thallium(I) oxide (P-3m1), (01-13) surface / r²SCAN+rVV10 / specific surface energy 0.30 J/m²
OsTeSe (P213) / LAK / calculated offset of the lowest direct bandgap above the fundamental bandgap in the LAK meta-GGA 0.17 eV